Computed values

| crystal | space group | method | computed band gap [eV] |
|---|---|---|---|
| IrVGe | #216 | LDA (VWN) | 0.25 |
| BiSF | #62 | LDA (VWN) | 1.76 |